First-principles data

According to r2SCAN+rVV10//rev-vdW-DF2, the reaction MoH2(Cp)* → MoH(Cp)* + H* on Mo(110) (remark: this method puts whole depositions too far uphill) has an energy change of the surface reaction, each species adsorbed on its own of -0.14 eV. According to r2SCAN+rVV10//rev-vdW-DF2, MoO adsorbed on Si-terminated Mo5Si3(110) (remark: the same calculation in rev-vdW-DF2 missed its lab check) has a ΔE$_f$ (vs. Mo(s), H$_2$O(g), H$_2$(g)) of 0.28 eV. At the HSE06 on r2SCAN geometries level, an O atom (bonded to 2 In and 1 Ga; 2.99 Å from the defect) at an O vacancy holding two H (charge 0; as two H on metals; the missing O was bonded to 2 Ga and 1 Zn; nearest metals Ga at 1.9 Å, Zn at 1.9 Å, Ga at 2.2 Å, Ga at 2.8 Å and In at 3.6 Å) in In-Ga-Zn oxide (amorphous, 2:1:1 metal atomic ratio) (remark: such values missed their lab check; a learned potential made the glass; includes a lasting rearrangement of the glass) shows a ¹⁷O quadrupole coupling constant (C_Q) of 5.10 MHz. At the r2SCAN+rVV10 level, a short-circuited Ir(001)/KNbO$_3$(001)/Ir(001) capacitor with a tetragonal P4mm film (17 cation planes thick, ending in KO, fcc Ir strained to fit the film, abrupt single-domain model, at the interface that the polarization points toward) (remark: not checked against measurements) shows a distance along the interface normal from the film's last cations to the 1st electrode layer of 2.63 Å, a rumpling of the electrode's first atomic plane of 0.25 Å, a QTAIM charge per unit area on the closer half of the electrode of 0.57 e/nm², a mean QTAIM charge of the outermost O atoms in the film of -1.11 e and a maximum protrusion of film oxygen beyond the film's outermost cations of 0.27 Å.